Q: What does HSE06 give for the (010) surface plane of cation-ordered orthorhombic TiZnN₂ (6.5 Å thick layer)?
A: The ionization energy is 5.02 eV.

Task: estimate the LDA result for Hg₂Zn₂MgSe₂Te₃ [P1].
Answer: formation energy from the elements -0.38 eV per atom

Task: estimate the PBEsol result for the (110) surface plane of AlNiPdTi [F4̄3m] (12.8 Å thick layer).
Answer: electron work function 4.38 eV

Q: What does r2SCAN give for MnLi₃O₄ [Pmn2₁]?
A: The maximum site-projected spin moment is 1.580 Bohr magnetons.

Task: estimate the PBEsol result for Mn_{Cu} in Cu₂Zr₂Si₂AsP [P4mm] (1 of 8 replaced).
Answer: length of lattice vector a 3.601 Å, lattice parameter c 9.416 Å, average bond length at the dopant site (8 nearest neighbors) 2.491 Å and relative change in volume per atom 0.022 %

Q: What does r2SCAN+rVV10 give for a neutral At vacancy in Sr2CuO2At [R-3m] (42-atom cell, from the pure elements)?
A: The formation enthalpy is 3.63 eV.

Q: What does r2SCAN give for InCu₃ [I4/mmm]?
A: The average volume per atom is 13.8 Å^3/atom.

Q: What does SG4 give for Hf_{Zr} in GaPtZr [P6̄2c] (1 of 12 replaced)?
A: The average DOS within approximately ±0.4 eV of the Fermi level is 0.401 states/eV per atom.